Calculated properties

Task: estimate the r²SCAN result for Pb4Se4SnTe4Zn3 (No. 12) (remark: doubtful: the cell and its end members may not have kept one structure).
Answer: mixing energy relative to PbSnSeTe and PbZnSeTe in the P2/m structure 19.41 meV atom⁻¹

Q: What does GGA-PBEsol give for Pb2ZnSnSe2Te2 (P-1) (remark: doubtful: the cell and its end members may not have kept one structure)?
A: The mixing energy relative to PbSnSeTe and PbZnSeTe in the P2/m structure is 23.55 meV atom⁻¹.